DFT results

Compound & Symmetry & Theory & Modulus of rigidity [GPa] & Young's modulus [GPa] \\
\hline
Tl2Ba3O6 & I4/mmm & DFT (r2SCAN) & 28 & 75 \\
FeCoB8 & P2/m & DFT (r2SCAN) & 185 & 451 \\
ZnAl6GeP8 & Cm & DFT (r2SCAN) & 50 & 127 \\
CaInTe2 & P4/mmm & r2SCAN+rVV10 & 20 & 53 \\
KSc5S6 & P-3m1 & DFT (r2SCAN) & 48 & 121 \\
Ni2RhO4 & Imma & DFT (r2SCAN) & 52 & 143 \\
Lu7ScHf6N14 & R-3 & DFT (PBEsol) & 177 & 423 \\
RbSc4S6 & C2/m & DFT (r2SCAN) & 34 & 85 \\
Hf4Nb4TlSi8Sb4Te4 & Cmmm & DFT (r2SCAN) & 42 & 103 \\
Mg4NbRh4Ga & Amm2 & DFT (r2SCAN) & 62 & 157 \\
Pa2GeO6 & P-1 & r2SCAN+rVV10 & 50 & 130 \\
Cd2SiS4 & I-42m & r2SCAN+rVV10 & 15 & 39 \\
K3TbBr6 & P2_1/c & r2SCAN+rVV10 & 6 & 17 \\
KGaSe2 & I-4m2 & r2SCAN+rVV10 & 22 & 55 \\
ReNi23Si8 & P4/mmm & DFT (r2SCAN) & 114 & 296 \\
Y3BO6 (yttrium oxyborate) & Cmc2_1 & DFT (r2SCAN) & 71 & 184 \\
V4MoC4 & P21/c & DFT (r2SCAN) & 172 & 417 \\
Ta8N13 & Pm & DFT (r2SCAN) & 102 & 270 \\
Be2GeSiBN5 & C2 & DFT (r2SCAN) & 194 & 461 \\
LuScTi4Ni8Pd10 & P4/mmm & DFT (r2SCAN) & 85 & 220 \\
NaSr2Ta5O10 & P2_1/m & DFT (r2SCAN) & 81 & 210 \\
Ir2Be & P-3m1 & r2SCAN+rVV10 & 128 & 336 \\
Sr3Zn2As2S2 & R-3m & r2SCAN+rVV10 & 37 & 93 \\
ZnSc11N12 & Cmmm & DFT (PBEsol) & 140 & 342 \\